DFT results

interstitial Si near the interface of HfO2/SiO2 on Si(001), 1.7 Å into the amorphous SiO2 from interface 2, the first interface of SiO2 with HfO2, bonded to 2 O at charge +2, bonded to 3 O + 1 Si at charge 0 by r2SCAN meta-GGA (remark: one site in one model; one charge is only metastable; includes a wider rearrangement of the stack; not converged with the cell's size; the same calculation in HSE06 missed its lab check) -> E(+2/+1) − EV, with EV of Si 0.92 eV
F_i near the SiO₂/Si(001) interface in model 2, 1.3 Å into the Si from interface 1, bonded to 2 Si at charge +1, bonded to 1 Si at charge -1 by HSE06 hybrid DFT (remark: one site in one model; includes a wider rearrangement of the stack; its rebonding leaves an atom further out short of a bond; the defect moves or rebonds away from this site; its depth differs with its charge; this method missed its lab check) -> E(+1/-1) − EV, with EV of Si 0.56 eV, E_CBM(Si) − ε(+1/-1) 0.57 eV, defect level (+1/-1) above EV of a-SiO₂ 4.32 eV, (+1/-1) charge transition level below the CBM of amorphous SiO₂ 3.15 eV